Computed values

Crystal & Space group & Functional & Electronic DOS at the Fermi energy [per eV per atom] \\
\hline
Ba3Pt3In & C2/m & r2SCAN & 0.46 \\
Rb2Al2SnSi & P4mm & r2SCAN & 0.16 \\
TiNbPdZn & P4mm & r2SCAN & 0.75 \\
Ba2CuS3 & Immm & r2SCAN+rVV10 & 0.11 \\
Ca8PdZn2 & C2/m & r2SCAN & 1.05 \\
RhGa12Al6 & P-1 & r2SCAN & 0.31 \\
Zr6NiAu2 & P-62m & r2SCAN & 1.33 \\
CaNiCu & Cm & r2SCAN & 0.51 \\